Calculated properties

Task: estimate the r2SCAN+rVV10 result for the (21-30)-oriented 180° domain wall in AlN with the wurtzite structure (stepped IDB* (a kink each 2½ cells), propagating through movement of those kinks, under +2% c-plane biaxial strain) (remark: not checked against measurements; small changes of the gap are unreliable).
Answer: calculated energy band gap (of a single domain, on the supercell's k-mesh) 4.47 eV, calculated energy band gap (with the walls, on the supercell's k-mesh) 4.36 eV, VBM shift relative to a single domain 0.08 eV and conduction band edge relative to a single domain's -0.03 eV

Task: estimate the r2SCAN+rVV10 result for the 180° domain wall on (11-20) in wurtzite MgS (the armchair inversion boundary) (remark: not checked against measurements; small changes of the gap are unreliable).
Answer: calculated energy band gap (of a single domain, on the supercell's k-mesh) 4.12 eV, calculated energy band gap (with the walls, on the supercell's k-mesh) 4.05 eV, VBM shift relative to a single domain 0.08 eV and conduction band edge relative to a single domain's 0.01 eV

Q: What does r2SCAN give for w-ZnS:Cd with Cd at 25% of cation sites (zero stress, one Zn36Cd12S48 special quasirandom structure (SQS)) (remark: the same calculation in HSE06 missed its lab check)?
A: The calculated energy band gap (counting any defect levels) is 2.36 eV.

Q: What does HSE06 give for P42/nmc-phase Hf0.5Zr0.5O2 whose cation sites are 18.8% In and whose O sites are 4.69% vacant, the vacancies compensating the dopant (zero stress, one Hf13Zr13In6O61 special quasirandom structure (SQS)) (remark: not checked against measurements; the tetragonal cell is distorted, and is tetragonal only on average; nearer to cubic than to tetragonal)?
A: The calculated energy band gap (counting any defect levels) is 4.73 eV.

Task: estimate the HSE06 on r2SCAN+rVV10 geometries result for Sc/Ta-substituted TiO2 with the α-PbO2 crystal structure (1 Ti-site Sc and 1 Ti-site Ta per 8 f.u.) (most favorable arrangement found, C2 symmetry, no external stress) (remark: not checked against measurements; the α-PbO2-type cell's phonons weren't tested).
Answer: calculated energy band gap 4.39 eV

Q: What does HSE06 on r2SCAN+rVV10 geometries give for P42/nmc-phase Hf0.5Zr0.5O2 whose cation sites are 3.12% Mn and whose O sites are 1.56% vacant, the vacancies compensating the dopant (zero stress, one Zr16Hf15MnO63 special quasirandom structure (SQS)) (remark: not checked against measurements)?
A: The calculated energy band gap (counting any defect levels) is 4.32 eV.

Q: What does HSE06 on r2SCAN+rVV10 geometries give for Ca/Ti co-doped zinc-blende GaN (4.17% Ca and 4.17% Ti, as fractions of cation sites) (zero stress, one Ga44Ca2Ti2N48 special quasirandom structure (SQS)) (remark: this method missed its lab check)?
A: The calculated energy band gap (counting any defect levels) is 2.65 eV.

Task: estimate the DD-PBE0 on r2SCAN+rVV10 geometries result for SrSnO3 in its perovskite form (film orientation (110), biaxial strain 0%, space group Pnma (No. 62)) (remark: not checked against measurements; functionals give different space groups).
Answer: calculated energy band gap 4.14 eV

Q: What does r2SCAN+rVV10 give for m-ZrO2 (P21/c) (polar-phase (001) in-plane lattice, ε∥ = 0%, this phase in its lowest-energy epitaxial orientation) (remark: not checked against measurements)?
A: The calculated energy band gap is 4.23 eV.

Q: What does r2SCAN+rVV10 give for HfO2:Ce (Pca2₁, Ce on 18.8% of cation sites) (zero stress, one Hf26Ce6O64 special quasirandom structure (SQS)) (remark: not checked against measurements)?
A: The calculated energy band gap (counting any defect levels) is 2.23 eV.

Task: estimate the HSE06 on r2SCAN+rVV10 geometries result for monoclinic HfO2 in P21/c symmetry with an Ce fraction of 6.25% on the cation sites, dopants occupying neighbouring cation planes in turn, the planes normal to c of the polar phase (σ = 0, Hf30Ce2O64 supercell) (remark: not checked against measurements).
Answer: calculated energy band gap (counting any defect levels) 3.99 eV

Task: estimate the PBEsol result for calcium-doped TiO2 anatase (1 Ca in place of titanium and 1 vacant oxygen site in 8 formula units) (most stable configuration found, cell and ions fully relaxed, Cm symmetry) (remark: not checked against measurements; the anatase cell is probably only metastable).
Answer: calculated energy band gap 2.36 eV

Q: What does HSE06 on r2SCAN+rVV10 geometries give for Hf0.5Zr0.5O2 in the centrosymmetric, antipolar orthorhombic Pbca structure (zero stress, one Hf16Zr16O64 special quasirandom structure (SQS))?
A: The calculated energy band gap is 5.67 eV.

Task: estimate the HSE06 result for polar orthorhombic (Pca21) ZrO2 with Sn on 6.25% of the cation sites and uncompensated vacancies on 1.56% of the O sites (stress-free, one quasi-random Zr30Sn2O63 cell) (remark: not checked against measurements).
Answer: calculated energy band gap (counting any defect levels) 3.47 eV

Task: estimate the HSE06 result for monoclinic (P21/c) HfO2 with Lu on 12.5% of the cation sites and Ta on 12.5% of the cation sites (stress-free, one quasi-random Hf24Lu4Ta4O64 cell) (remark: not checked against measurements).
Answer: calculated energy band gap (counting any defect levels) 5.02 eV

Task: estimate the LDA result for P42/nmc-phase ZrO2 whose cation sites are 3.12% Zn and whose O sites are 1.56% vacant, the vacancies compensating the dopant (on a (111) polar-phase template at -2% epitaxial strain, in its own energetically favored orientation, one Zr31ZnO63 quasirandom configuration) (remark: not checked against measurements).
Answer: calculated energy band gap (counting any defect levels) 3.87 eV

Task: estimate the HSE06 on r2SCAN+rVV10 geometries result for polar orthorhombic (Pca21) ZrO2 with Si on 6.25% of the cation sites ((111) film at +1% biaxial strain, one quasi-random Zr30Si2O64 cell, uniform polarization reversal with the polar and spacer layers swapping roles) (remark: the polar phase is strongly distorted).
Answer: calculated energy band gap (at the transition state) 5.51 eV

Q: What does HSE06 on r2SCAN+rVV10 geometries give for ZrO2:Ti (Pca2₁, Ti on 9.38% of cation sites) (zero stress, one Zr29Ti3O64 special quasirandom structure (SQS)) (remark: not checked against measurements)?
A: The calculated energy band gap (counting any defect levels) is 4.72 eV.

Q: What does HSE06 on r2SCAN+rVV10 geometries give for the polar Pca2₁ phase of ZrO2 with 3.12 cat.% Ba and compensating vacancies on 1.56% of O sites ((111)-oriented film at -2% biaxial strain, single Zr31BaO63 special quasirandom structure) (remark: not checked against measurements)?
A: The calculated energy band gap (counting any defect levels) is 5.27 eV.

Q: What does HSE06 on r2SCAN+rVV10 geometries give for w-ZnO:Ca with Ca at 8.33% of cation sites ((0001)-oriented film at -2% biaxial strain, single Zn44Ca4O48 special quasirandom structure) (remark: this method missed its lab check)?
A: The calculated energy band gap (counting any defect levels) is 2.76 eV.

Q: What does r2SCAN give for w-AlN:Gd with Gd at 8.33% of cation sites ((0001)-oriented film at +1% biaxial strain, single Al44Gd4N48 special quasirandom structure) (remark: the same calculation in HSE06 missed its lab check; 4f levels left out)?
A: The calculated energy band gap (counting any defect levels) is 4.01 eV.

Q: What does HSE06 on r2SCAN+rVV10 geometries give for TiO2:Si (rutile, 1 Si_Ti in 8 f.u.) ((101)-oriented film, in-plane lattice constants fixed to those of IrO2, space group P-1) (remark: not checked against measurements)?
A: The calculated energy band gap is 3.44 eV.

Task: estimate the HSE06 result for Fe-doped monoclinic ZrO2 (P21/c) with Fe on 6.25% of cation sites and charge-compensating vacancies on 1.56% of O sites (zero stress, one Zr30Fe2O63 special quasirandom structure (SQS)) (remark: not checked against measurements).
Answer: calculated energy band gap (counting any defect levels) 3.81 eV

Q: What does r2SCAN+rVV10 give for monoclinic (P21/c) Hf0.5Zr0.5O2 with Y on 12.5% of the cation sites and compensating vacancies on 3.12% of the O sites (stress-free, one quasi-random Hf14Zr14Y4O62 cell) (remark: not checked against measurements)?
A: The calculated energy band gap (counting any defect levels) is 4.06 eV.

Task: estimate the HSE06 on r2SCAN+rVV10 geometries result for the polar Pca2₁ phase of Hf0.5Zr0.5O2 with 6.25 cat.% La and compensating vacancies on 1.56% of O sites ((001) film, +1% biaxial strain, Hf15Zr15La2O63 SQS cell, homogeneous polarization switching via Pbcm with O crossing the cation planes).
Answer: calculated energy band gap (at the transition state) 4.96 eV

Q: What does LDA give for the polar Pca2₁ phase of Hf0.5Zr0.5O2 with 12.5 cat.% In and compensating vacancies on 3.12% of O sites (zero stress, one Hf14Zr14In4O62 special quasirandom structure (SQS)) (remark: not checked against measurements)?
A: The calculated energy band gap (counting any defect levels) is 3.45 eV.

Task: estimate the HSE06 result for the polar Pca2₁ phase of HfO2 with 9.38 cat.% Mn and compensating vacancies on 4.69% of O sites (zero stress, one Hf29Mn3O61 special quasirandom structure (SQS)) (remark: not checked against measurements; the polar phase is strongly distorted).
Answer: calculated energy band gap (counting any defect levels) 3.97 eV

Q: What does LDA give for a 4-layer stack of H-MoTe2 in AbA CaC AcA CaC stacking (site order: bottom to top, uppercase = anion) (remark: not checked against measurements)?
A: The calculated energy band gap is 0.75 eV.

Task: estimate the LDA result for polar orthorhombic (Pca21) Hf0.5Zr0.5O2 with La on 6.25% of the cation sites and Ta on 6.25% of the cation sites ((001)-oriented film at -2% biaxial strain, single Hf14Zr14La2Ta2O64 special quasirandom structure) (remark: not checked against measurements).
Answer: calculated energy band gap (counting any defect levels) 3.59 eV

Q: What does HSE06 on r2SCAN+rVV10 geometries give for zirconium-substituted tetragonal HfO2 (P42/nmc) with a cation doping level of 50% and sequential dopant filling of adjacent cation layers parallel to (100) of the ferroelectric phase (σ = 0, Hf16Zr16O64 supercell)?
A: The calculated energy band gap (counting any defect levels) is 5.89 eV.

Task: estimate the r2SCAN+rVV10 result for layered hexagonal (held flat) GaN with B on 8.33% of the cation sites (clamped to the wurtzite phase's (0001) plane at -1% biaxial strain, one quasi-random Ga44B4N48 cell) (remark: the same calculation in HSE06 missed its lab check).
Answer: calculated energy band gap (counting any defect levels) 2.75 eV

Q: What does HSE06 on r2SCAN+rVV10 geometries give for Mg/Hf co-substituted wurtzite GaN with cation-site fractions of 8.33% Mg and 8.33% Hf ((0001)-oriented film at 0% biaxial strain, single Ga40Mg4Hf4N48 special quasirandom structure) (remark: this method missed its lab check)?
A: The calculated energy band gap (counting any defect levels) is 3.11 eV.